{"compound": "amorphous In-Ga-Zn oxide (In:Ga:Zn = 1:3:2)", "system": "Ga atom (neighbours O at 1.83, 1.85, 1.86 and 1.87 Å; nearest metal Ga at 2.81 Å; 2.18 Å from the defect) at an O vacancy (charge +2; the missing O was bonded to 2 Ga and 1 Zn; nearest metals Ga at 2.0 Å, Zn at 2.2 Å, Ga at 2.2 Å, Ga at 2.9 Å and Ga at 2.9 Å)", "method": "LAK ΔSCF on r²SCAN geometries", "remark": "not checked against measurements; a learned potential made the glass; without the cell's charged background, about 0.2 eV higher per unit of positive charge", "core-level Ga 2p binding-energy shift (relative to its element's mean in the defect-free film) [eV]": 0.38}